## HfCrGe [No. 62]
PBE results
computed VBM–CBM gap: 0.00 eV

## YNbCo4Sn2 [No. 123]
r²SCAN results
magnetic moment: 0.50 μB/atom